First-principles data

formula & system & theory & surface energy γ [J m-2] & experimental value \\
\hline
(110) Mo surface & 19.9 Å film & PBEsol & 3.08 & Mo (Im-3m): mean surface energy = 1.96 J/m² (solid-vapor, at the melting point) \\